Compound; Case; Theory; Remark; Reaction enthalpy at 298 K [eV]
reaction Co(Me-amd)2(g) + 2 SiH4(g) → CoSi2(s) + C2H4(g) + C2H2(g) + 4 HCN(g) + 8 H2(g); Me-amd: N,N'-dimethylacetamidinate; ωB97M(2) with measured sublimation enthalpies and rev-vdW-DF2's formation energy of the solid; the same calculation in ωB97M-V missed its lab check; 5.46
reaction Pt(acac)2(g) + 6 NH3(g) → Pt(s) + 6 HCN(g) + 4 CO(g) + 13 H2(g); acac: acetylacetonate; ωB97M-V with measured sublimation enthalpies; this method missed its lab check; 13.59
reaction Ni(EtCp)2(g) + Al(CH3)3(g) → NiAl(s) + 2 cyclo[C(CHCH3)CHCHCHCH](g) + 3/2 C2H4(g) + 5/2 H2(g); -; ωB97M-V with measured sublimation enthalpies and rev-vdW-DF2's formation energy of the solid; this method missed its lab check; 1.86
the reaction TiI4(g) + 2 SiCl4(g) + 6 H2(g) → TiSi2(s) + 8 HCl(g) + 4 HI(g); -; CCSD(T) with measured sublimation enthalpies and rev-vdW-DF2's formation energy of the solid; -; 8.04
reaction Ni(acac)2(g) + SiH3CH3(g) → NiSi(s) + 2 Hacac(g) + 1/5 CH2CCHCCH(g) + 8/5 H2(g); Hacac: acetylacetone (enol), acac: acetylacetonate; ωB97M-V with measured sublimation enthalpies and rev-vdW-DF2's formation energy of the solid; this method missed its lab check; -0.23
reaction 2 MoOCl4(g) + 2 SiH4(g) → MoSi2(s) + MoO2Cl2(g) + 3 Cl2(g) + 4 H2(g); -; CCSD(T) with measured sublimation enthalpies and rev-vdW-DF2's formation energy of the solid; -; 2.81
reaction RuCl2(CO)3(g) + 5/2 AlH(CH3)2(g) → RuAl(s) + 5/4 Al(CH3)2Cl(g) + 1/4 AlCl3(g) + 3 CO(g) + 5/2 CH4(g); -; ωB97M-V with measured sublimation enthalpies and rev-vdW-DF2's formation energy of the solid; this method missed its lab check; -5.39
reaction Ir(EtCp)(cod)(g) + 1/2 CH3OH(g) → Ir(s) + cod(g) + EtCpH(g) + 1/2 HCHO(g); EtCpH: 1-ethylcyclopentadiene, cod: 1,5-cyclooctadiene; ωB97M(2) with measured sublimation enthalpies; the same calculation in ωB97M-V missed its lab check; 1.59
reaction Rh(MeCp)(chd)(g) + 11/2 O3(g) → Rh(s) + C6H6(g) + 6 CO2(g) + 9/2 H2O(g); chd: 1,3-cyclohexadiene; ωB97M(2) with measured sublimation enthalpies; the same calculation in ωB97M-V missed its lab check; -46.24
reaction 1/2 [ScI3]2(g) + 5/2 SiH4(g) → ScSi(s) + 3/2 SiI2(g) + 5 H2(g); -; CCSD(T) with measured sublimation enthalpies and rev-vdW-DF2's formation energy of the solid; -; 3.27
reaction 2 [AlH(CH3)2]2(g) + 1/4 [CuCl]4(g) → CuAl(s) + 2 Al(CH3)3(g) + Al(CH3)2Cl(g) + 2 H2(g); -; ωB97M(2) with measured sublimation enthalpies and rev-vdW-DF2's formation energy of the solid; the same calculation in ωB97M-V missed its lab check; -0.15
Ni(CO)4 (g) + 4 H2O2 (g) = Ni (s) + 4 CO2 (g) + 4 H2O (g); -; CCSD(T) with measured sublimation enthalpies; -; -14.14
reaction Ti(N(CH3)2)3Cp(g) + SiCl4(g) → TiSi(s) + 4 C2H4(g) + 3 HCN(g) + 4 HCl(g); -; CCSD(T) with measured sublimation enthalpies and rev-vdW-DF2's formation energy of the solid; -; 9.20
reaction Ni(dmap)2(g) + Si2H6(g) → NiSi2(s) + Hdmap(g) + CH3N(CH3)CH2C(CH3)O(g) + 3 H2(g); Hdmap: 1-dimethylamino-2-propanol, dmap: 1-dimethylamino-2-propoxide; ωB97M-V with measured sublimation enthalpies and rev-vdW-DF2's formation energy of the solid; this method missed its lab check; -1.64
reaction 2 Cu(P(CH3)3)(acac)(g) → Cu(s) + Cu(acac)2(g) + 2 P(CH3)3(g); acac: acetylacetonate; ωB97M-V with measured sublimation enthalpies; this method missed its lab check; 0.35
reaction MoO2(acac)2(g) + 11/2 O2(g) → Mo(s) + 10 CO(g) + 7 H2O(g); acac: acetylacetonate; ωB97M(2) with measured sublimation enthalpies; the same calculation in ωB97M-V missed its lab check; -15.36
reaction 7 Al(CH3CH(CH2)CH3)3(g) + 2 Ni(CH2CHCH2)Cp(g) → Ni2Al3(s) + 2 Al(CH3CH(CH2)CH3)2(CH2CHCH2)(g) + 2 AlCp(g) + 17 CH3C(CH2)CH3(g) + 17/2 H2(g); -; ωB97M-V with measured sublimation enthalpies and rev-vdW-DF2's formation energy of the solid; this method missed its lab check; 7.53
reaction Ru(hfac)2(CO)2(g) + 11 HCHO(g) → Ru(s) + 3 C2H4(g) + 17 CO(g) + 12 HF(g); hfac: hexafluoroacetylacetonate; ωB97M-V with measured sublimation enthalpies; this method missed its lab check; -1.74
conversion of 5 Ti(CH3)Cl3 and 7 Si3H8 gas molecules into one formula unit of solid Ti5Si3 plus 3 SiH3CH3, 15 SiH3Cl and 2 CH4 in the gas phase; -; ωB97M-V with measured sublimation enthalpies and rev-vdW-DF2's formation energy of the solid; this method missed its lab check; -9.36
reaction Al(CH3CH(CH2)CH3)3(g) + 3 Cu(P(CH3)3)Cp(g) → Cu3Al(s) + 3 CpH(g) + 3 CH3C(CH2)CH3(g) + 3 P(CH3)3(g); -; ωB97M-V with measured sublimation enthalpies and rev-vdW-DF2's formation energy of the solid; this method missed its lab check; 0.61